Computed values

orthorhombic CaMoO3 (Pbcm, orthorhombic), bands: r2scan, kelvin: 600
functional: r2SCAN+DMFT on the frontier bands at 600 K, paramagnetic
paramagnet's lasting local moment along one axis by DMFT on the frontier bands: 1 μB